* F-43m InP containing 7.3×10²⁰ cm⁻³ of S_P defects (3.7% of P sites), periodic dopant array, charge state q = 0, cell fixed to the undoped r2SCAN+rVV10 lattice, no SOC: TASK on r²SCAN geometries (remark: not checked against measurements) no. of mobile electrons per dopant atom 1
* Ti-substituted InGaZnO4 (R3m, 25% of the Ga sublattice, 3.1×10²¹ cm⁻³), crystal with separate Ga and Zn layers, neutral dopants in a periodic supercell, undoped r2SCAN lattice parameters, without SOC: r2SCAN meta-GGA (remark: not checked against measurements; one dopant per cell can't show mixed charge states; dopant states pin the Fermi level, so the carrier count is an estimate) no. of mobile electrons per dopant atom 0.52
* F-43m SiGe containing 7.3×10²⁰ cm⁻³ of P_Si defects (3.12% of Si sites), long-range-ordered alloy, regularly spaced neutral dopants, constrained to the pristine r2SCAN cell, no SO coupling: LAK on r²SCAN geometries (remark: not checked against measurements) no. of mobile electrons per dopant atom 1
* ZnO (P63mc) with F on 1.39% of the O sites (5.9×10²⁰ cm⁻³), periodic array of neutral dopants, at the undoped r2SCAN lattice, no spin-orbit coupling: TASK on r²SCAN geometries (remark: not checked against measurements) no. of mobile electrons per dopant atom 1
* F-43m GaAs containing 8.1×10²⁰ cm⁻³ of Si_Ga defects (3.7% of Ga sites), periodically repeated neutral dopants, lattice constants fixed at the undoped r2SCAN values, no SOC: r2SCAN meta-GGA (remark: not checked against measurements) no. of mobile electrons per dopant atom 1
* Hf-substituted InGaZnO4 (R3m, 25% of the In sublattice, 3.1×10²¹ cm⁻³), crystal with separate Ga and Zn layers, neutral dopants in a periodic supercell, undoped r2SCAN lattice parameters, without SOC: HSE06 on r²SCAN geometries (remark: not checked against measurements) no. of mobile electrons per dopant atom 1, calculated host bandgap before doping 2.996 eV
* 3.0×10²¹ cm⁻³ N-doped SiC (polytype 4H, P63mc, C-site dopant fraction 6.25%), ordered neutral k-site dopants, 4 Si neighbors, undoped-host lattice (r2SCAN), site sym. 3m, w/o SOC: LAK on r²SCAN geometries (remark: not checked against measurements; another form is close in energy, and other methods may prefer it) no. of mobile electrons per dopant atom 1
* W-substituted InGaZnO4 (R3m, 25% of the In sublattice, 3.1×10²¹ cm⁻³), crystal with separate Ga and Zn layers, neutral dopants in a periodic supercell, undoped r2SCAN lattice parameters, without SOC: TASK on r²SCAN geometries (remark: not checked against measurements; one dopant per cell can't show mixed charge states; dopant states pin the Fermi level, so the carrier count is an estimate) no. of mobile electrons per dopant atom 0.05
* InGaZnO4 (R3m) with [Si_Ga] = 7.7×10²⁰ cm⁻³ (6.25% of all Ga sites), crystal with separate Ga and Zn layers, neutral dopants in a periodic supercell, undoped r2SCAN lattice parameters, without SOC: LAK on r²SCAN geometries (remark: not checked against measurements) no. of mobile electrons per dopant atom 1
* As-doped Si (Fd-3m, 3.9×10²⁰ cm⁻³, 0.781 at.% substitutional As), periodically repeated neutral dopants, lattice constants fixed at the undoped r2SCAN values, no SOC: TASK on r²SCAN geometries (remark: not checked against measurements) no. of mobile electrons per dopant atom 1
* La-substituted ZnO (P63mc, Zn-site dopant fraction 6.25%, dopant concentration 2.6×10²¹ cm⁻³), periodically repeated neutral dopants, lattice constants fixed at the undoped r2SCAN values, no SOC: TASK on r²SCAN geometries (remark: not checked against measurements) no. of mobile electrons per dopant atom 1
* Ge (Fd-3m) with P on 3.12% of the Ge sites (1.4×10²¹ cm⁻³), periodic array of neutral dopants, at the undoped r2SCAN lattice, no spin-orbit coupling, conduction band edge taken at L: HSE06 on r²SCAN geometries (remark: not checked against measurements) no. of mobile electrons per dopant atom 1
* Ge-substituted InGaZnO4 (R3m, 25% of the In sublattice, 3.1×10²¹ cm⁻³), crystal with separate Ga and Zn layers, neutral dopants in a periodic supercell, undoped r2SCAN lattice parameters, without SOC: TASK on r²SCAN geometries (remark: not checked against measurements) no. of mobile electrons per dopant atom 1
* 3.0×10²¹ cm⁻³ Sb-doped SiC (polytype 4H, P63mc, Si-site dopant fraction 6.25%), ordered neutral k-site dopants, 4 C neighbors, undoped-host lattice (r2SCAN), site sym. 3m, w/o SOC: TASK on r²SCAN geometries (remark: not checked against measurements; another form is close in energy, and other methods may prefer it) no. of mobile electrons per dopant atom 1
* P-doped Ge (Fd-3m, 8.1×10²⁰ cm⁻³, 1.85 at.% substitutional P), regularly spaced neutral dopants, constrained to the pristine r2SCAN cell, no SO coupling, CBM assigned to the L point: TASK on r²SCAN geometries (remark: not checked against measurements) no. of mobile electrons per dopant atom 1
* 3C-SiC:Bi (F-43m, 1.56% of Si sites, [Bi] = 7.6×10²⁰ cm⁻³), periodically repeated neutral dopants, lattice constants fixed at the undoped r2SCAN values, no SOC: LAK on r²SCAN geometries (remark: not checked against measurements) no. of mobile electrons per dopant atom 1